| Formula | System | Functional | Remark | Quadrupole coupling C_Q of ⁶⁷Zn [MHz] |
|---|---|---|---|---|
| reduced-density amorphous InGaZnO4 (ρ = 4.75 g cm⁻³) | Zn atom (bonded to 4 O; 3.54 Å from the defect) at an O vacancy holding two H (charge 0; as two H on metals; the missing O was bonded to 2 In, 1 Ga and 1 Zn; nearest metals Zn at 2.0 Å, Ga at 2.4 Å, In at 2.5 Å, In at 2.5 Å and Ga at 3.3 Å) | LAK on r²SCAN geometries | such values missed their lab check; a learned potential made the glass | 35.8 |